r2SCAN+D3(BJ) predicts that selenium (Se) [#12] (remark: without LO-TO splitting) has a top optical phonon of 393 cm-1. Experimentally, Se (trigonal, P3121) has a highest zone-centre phonon of 29.5 meV, or 238 cm⁻¹ (A1 mode, Raman).
vdW-DF2 predicts that CaY<sub>2</sub>S<sub>3</sub>O [#8] (remark: without LO-TO splitting) has a top optical phonon of 400 cm-1.